DFT results

Crystal  Space group  Theory  Result
Nb4AuC3  P63/mmc  r2SCAN meta-GGA  total DOS at the Fermi energy calculated with SOC 0.49 per eV per atom
RbAmTe₄  #125  r2SCAN+rVV10  total DOS at the Fermi energy calculated with SOC 0.81 per eV per atom
RuIrGaGe  #216  r2SCAN meta-GGA  total DOS at the Fermi energy calculated with SOC 0.12 per eV per atom
K₃Pa₂NpSe₆  #12  r2SCAN+rVV10  total DOS at the Fermi energy calculated with SOC 0.40 per eV per atom
C36 TaZn₂  #194  r2SCAN meta-GGA  total DOS at the Fermi energy calculated with SOC 0.30 per eV per atom; cohesive energy with SOC 3.65 eV atom⁻¹
Li₂Mg₆Au  #164  r2SCAN meta-GGA  total DOS at the Fermi energy calculated with SOC 0.29 per eV per atom
HfTi₂Ni₃PdAs₄  #6  r2SCAN meta-GGA  total DOS at the Fermi energy calculated with SOC 0.17 per eV per atom
HfTi₅In₂  #139  r2SCAN meta-GGA  total DOS at the Fermi energy calculated with SOC 0.73 per eV per atom
La₃AuIn₃Ge₂  #189  r2SCAN meta-GGA  total DOS at the Fermi energy calculated with SOC 0.57 per eV per atom
MgGa2Bi  P4/mmm  r2SCAN meta-GGA  total DOS at the Fermi energy calculated with SOC 0.33 per eV per atom
RaLaCl₄  #15  r2SCAN+rVV10  total DOS at the Fermi energy calculated with SOC 0.06 per eV per atom
YScBiTe  #160  r2SCAN+rVV10  total DOS at the Fermi energy calculated with SOC 0.37 per eV per atom
Sc₆ZrSn  #123  r2SCAN meta-GGA  total DOS at the Fermi energy calculated with SOC 0.88 per eV per atom
Co₃Sb₅As  #10  r2SCAN meta-GGA  total DOS at the Fermi energy calculated with SOC 0.29 per eV per atom
Pt₁₉Ge₁₂  #5  r2SCAN meta-GGA  total DOS at the Fermi energy calculated with SOC 0.30 per eV per atom
LaPt₄Ge₁₂  #204  r2SCAN meta-GGA  total DOS at the Fermi energy calculated with SOC 0.56 per eV per atom
PrPtSi  #109  r2SCAN meta-GGA  total DOS at the Fermi energy calculated with SOC 0.65 per eV per atom
MgSn2Sb2  Cmc21  r2SCAN+rVV10  total DOS at the Fermi energy calculated with SOC 0.22 per eV per atom
BaPt5Ge2  Immm  r2SCAN meta-GGA  total DOS at the Fermi energy calculated with SOC 0.34 per eV per atom
MnFe₂Ir  #139  r2SCAN meta-GGA  total DOS at the Fermi energy calculated with SOC 0.50 per eV per atom; cohesive energy with SOC 4.87 eV atom⁻¹
Au₂PdGa  #69  r2SCAN meta-GGA  total DOS at the Fermi energy calculated with SOC 0.33 per eV per atom
Nb₂Pd₉Te  #123  r2SCAN meta-GGA  total DOS at the Fermi energy calculated with SOC 0.33 per eV per atom
HoPtSn  #189  r2SCAN meta-GGA  total DOS at the Fermi energy calculated with SOC 0.29 per eV per atom
Hf₅FeCo₄  #123  r2SCAN meta-GGA  total DOS at the Fermi energy calculated with SOC 0.41 per eV per atom; cohesive energy with SOC 5.69 eV atom⁻¹
PtGa₅  #11  r2SCAN meta-GGA  total DOS at the Fermi energy calculated with SOC 0.26 per eV per atom
La₂Ir₄ZnGa₃  #115  r2SCAN meta-GGA  total DOS at the Fermi energy calculated with SOC 0.42 per eV per atom
Y2Bi  P4/nmm  r2SCAN+rVV10  total DOS at the Fermi energy calculated with SOC 0.62 per eV per atom
CoPdTe₄  #10  r2SCAN+rVV10  total DOS at the Fermi energy calculated with SOC 0.33 per eV per atom
FeCoPt₂  #65  r2SCAN meta-GGA  total DOS at the Fermi energy calculated with SOC 0.62 per eV per atom; cohesive energy with SOC 5.13 eV atom⁻¹
LaRhCuSn₂  #129  r2SCAN meta-GGA  total DOS at the Fermi energy calculated with SOC 0.49 per eV per atom
Tc₂Ru₅Ir  #38  r2SCAN meta-GGA  total DOS at the Fermi energy calculated with SOC 0.68 per eV per atom
ZrTl  #123  r2SCAN meta-GGA  total DOS at the Fermi energy calculated with SOC 0.59 per eV per atom